r2SCAN+U gives La2Co2O5 [Ima2] an atomic volume of 13.7 Å³/atom.
r2SCAN gives NaMn2O4 [C2/c] an atomic volume of 11.0 Å³/atom.